C49 TiSi₂(100) (Cmcm) (5.3 Å film) was studied in DFT-LDA, where its density of states within about 0.2 eV of the Fermi energy equals 0.823 states/eV per atom.

The (111) surface of MgIn3 (Pm-3m) (5.4 Å film) was studied in GGA-PBE (remark: doubtful), where its density of states within about 0.2 eV of the Fermi energy equals 0.685 states/eV per atom.

Within DFT-LDA, a (101̄0)-oriented film of NiTe (about 10 Å thick, with Se for the outermost Te) is found to have a density of states within about 0.2 eV of the Fermi energy of 0.614 states/eV per atom.

Mn₂NiZn(110) (P4/mmm) (6.2 Å film) was studied in GGA-PBE, where its density of states within about 0.2 eV of the Fermi energy equals 0.605 states/eV per atom, its degree of spin polarisation around E_F equals -27.87 % and its highest spin magnetic moment among all atomic sites equals 3.739 Bohr magnetons.

Within GGA-PBEsol, L12-ordered Fe₃Pt(111) (6.4 Å film) is found to have a density of states within about 0.2 eV of the Fermi energy of 1.298 states/eV per atom, a degree of spin polarisation around E_F of -63.29 % and a highest spin magnetic moment among all atomic sites of 2.798 Bohr magnetons.

Ga₂CO (R3m) was studied in GGA-PBEsol, where its density of states within about 0.2 eV of the Fermi energy equals 0.127 states/eV per atom, its shear modulus (VRH average) equals 57.19 GPa, its aggregate Young's modulus Y (VRH) equals 151.4 GPa, its elastic stiffness coefficient c11 equals 251.9 GPa, its elastic stiffness coefficient c12 equals 139.7 GPa and its elastic stiffness coefficient c13 equals 70.66 GPa.

Within DFT-LDA, an isolated sheet of CoI₂ (P3̄m1) (1 layer) is found to have a density of states within about 0.2 eV of the Fermi energy of 1.193 states/eV per atom, a degree of spin polarisation around E_F of 49.19 % and a highest spin magnetic moment among all atomic sites of 0.919 Bohr magnetons.

A (001)-oriented film of Fe (about 7 Å thick) was studied in RPBE, where its density of states within about 0.2 eV of the Fermi energy equals 1.000 states/eV per atom, its degree of spin polarisation around E_F equals -54.39 % and its highest spin magnetic moment among all atomic sites equals 2.956 Bohr magnetons.